lanthanum-doped Hf0.5Zr0.5O2 in the polar Pca2_1 phase, La on 6.25% of cation sites with compensating V_O on 1.56% of O sites ((001) film at -3% biaxial strain, one quasi-random Hf15Zr15La2O63 cell, uniform polarization reversal with the polar and spacer layers swapping roles) was studied in GGA-PBEsol (remark: not checked against measurements), where its switching barrier equals 60.7 meV per formula unit, its energy of the reversed state relative to the start, with the dopants left in place equals 44.8 meV per formula unit and its spontaneous polarization (half the charge switched along c) equals 58.8 μC/cm². the reaction ScCp2* → Sc(cyclo[CCHCHCHCH])(Cp)* + H* on Al/Sc-terminated Al3Sc(111) was studied in RPBE//rev-vdW-DF2, where its activation barrier from the adsorbed reactant equals 0.93 eV. The reaction MoCl5 → MoCl4* + Cl* at a full inhibitor layer of CF3COOH (bound by CF3COOH → C2O2F3* + ½ H2; 5.6 per nm²) on bare TiN(100) surface (1.78 nm² cell) was studied in rev-vdW-DF2//r2SCAN+rVV10 (remark: not checked against measurements; from a constrained structure, not a true saddle), where its transition-state energy (relative to the separated reactants) equals 2.76 eV, its activation barrier (from the adsorbed state) equals 3.05 eV and its shift of the transition-state energy by the inhibitor (inhibited less uninhibited surface, each at its best site) equals 7.59 eV. Within RPBE//rev-vdW-DF2, CH3Br* ⟶ CH3* + Br* at the Al-terminated (110) facet of γ-phase TiAl is found to have an activation barrier from the adsorbed reactant of 0.82 eV and an energy of the transition state relative to the gas-phase reactant of 0.83 eV. cubic boron nitride was studied in HSE06 (partly with r2SCAN force constants) + Boltzmann transport (3- and 4-phonon and isotope scattering) (remark: only informally compared with measurements), where its lattice thermal conductivity at 200 K equals 1820 W/(m K), its lattice thermal conductivity at 300 K equals 905 W/(m K), its lattice thermal conductivity at 400 K equals 665 W/(m K) and its lattice thermal conductivity at 600 K equals 467 W/(m K). Experimentally, it has a thermal conductivity of 6 W/(cm K) (cubic, polycrystal). the gas-phase reaction CHF3 → CHF2 + F was studied in PBE0-D3(BJ), where its C-F distance to the leaving ligand in the reactant equals 1.332 Å, its total Wiberg-Mayer bond order to the leaving ligand equals 0.91, its relaxed force constant of the bond that breaks equals 573 N/m, its Bader charge on the leaving ligand in the reactant equals -0.66 e and its electronic dissociation energy to unrelaxed fragments equals 532 kJ/mol. indium-doped Hf0.5Zr0.5O2 in the polar Pca2_1 phase, In on 18.8% of cation sites with compensating V_O on 4.69% of O sites (stress-free, one quasi-random Hf13Zr13In6O61 cell, single domain, axis 1 the long one and 3 along the polarization as counted from fluorite) was studied in r²SCAN (remark: not checked against measurements; the polar phase is strongly distorted; a more distorted form of the stress-free polar phase is lower), where its piezoelectric constant d33 equals -0.3 pm/V, its piezoelectric constant d31 equals -1.0 pm/V, its piezoelectric constant d32 equals -1.8 pm/V, its piezoelectric constant d15 equals -1.0 pm/V, its piezoelectric constant d24 equals 7.7 pm/V and its piezoelectric constant d33,f of a clamped film (along c) equals -1.27 pm/V. Within rev-vdW-DF2, Mo-Te vacancy pair on neighboring sites in free-standing single-layer 2H-MoTe2 (remark: not checked against measurements) is found to have a formation energy when neutral (from bcc Mo and solid Te) of 4.31 eV, a formation energy when neutral (Mo-rich) of 4.05 eV and a formation energy when neutral (Te-rich) of 3.78 eV. Within r2SCAN+rVV10, the band of the twist of SiH2 bonded to two Si (2 modes per cell) at the reacting site before the step H* + H* → H2(g) (with both atoms from the first of two neighbouring top atoms that aren't dimerised (SiH-H and SiH-H); each site atom also has an outer H) on Si(001)-2x1 with a chemisorbed H layer (2.4 nm² cell) (remark: not checked against measurements; this method's intensities are noisy on Si and Ge, and weak ones by twofold or more) is found to have an infrared intensity (per cell, field normal to the surface) of 0.2 km/mol. The reaction C3H9OSi* + H2O → C3H10OSi + OH* at a full inhibitor layer of (diethylamino)trimethylsilane (bound by SiMe3(NEt2) + H* → SiC3H9* + C4H11N; 2.5 per nm²) on amorphous HfO2 with 6.7×10¹⁴ OH/cm² (1.19 nm² cell, gas at 10 Pa) was studied in transition-state theory on ωB97M-V//r2SCAN+rVV10 (remark: r2SCAN+rVV10 missed its lab check on layers' densities and losses; one patch of a glass that a learned potential made; the loss may only thin the layer), where its log10 of the net rate per site in s⁻¹, ignoring competing reactions (150 °C) equals 0.1, its log10 of the net rate per site in s⁻¹, ignoring competing reactions (250 °C) equals 0.2, its log10 of the net rate per site in s⁻¹, ignoring competing reactions (350 °C) equals 0.3 and its log10 of the net rate per site in s⁻¹, ignoring competing reactions (450 °C) equals 0.4. the gas-phase electron–BOCl2 collision process yielding the BOCl⁺ fragment ion, a neutral Cl atom and 2 free electrons was studied in ωB97M-V//ωB97X-D3(BJ) (remark: not checked against measurements), where its thermochemical threshold energy at 0 K equals 13.43 eV. IrF* dissociation to Ir* and F* on Ir(211) at a preadsorbed B coverage of 16.4 nm⁻² (1.09 nm² cell) was studied in rev-vdW-DF2 (remark: this method missed its lab check on clean surfaces' barriers; the surface itself rearranges; an adsorbed state may be short-lived; the saddle has no imaginary mode on a rigid slab), where its reverse activation barrier from the separately adsorbed products equals 1.69 eV.